Calculated properties

With HSE06, we obtain for Hf₀.₅Zr₀.₅O₂:Al,Ce (P21/c monoclinic), Al on 12.5% and Ce on 6.25% of cation sites, compensating vacancies on 3.12% of O sites (stress-free, Hf₁₃Zr₁₃Al₄Ce₂O₆₂ SQS supercell, one configuration) (remark: not checked against measurements) a calculated band gap (counting any defect levels) of 3.8 eV.
Calculations on Ce-doped polar orthorhombic ZrO₂ (Pca2₁) with Ce on 18.8% of cation sites (stress-free, Zr₂₆Ce₆O₆₄ SQS supercell, one configuration) with r2SCAN+rVV10 (remark: not checked against measurements) yield a calculated band gap (counting any defect levels) of 2.2 eV.